Computed values

- wurtzite AlN (space group P63mc), vanadium (V, which isn't a vacancy) on Al's site, charge -1, spin 3/2, about C1 symmetry, nucleus: Al with 4 N at 1.86 to 1.91 Å, 3.03 Å from the atom with the most spin: r2SCAN on HSE06 geometries (remark: the isotropic part lacks core polarization) ²⁷Al Fermi contact coupling A_iso 5.03 MHz, ²⁷Al dipolar hyperfine coupling b (A∥ = a_iso + 2b) 0.62 MHz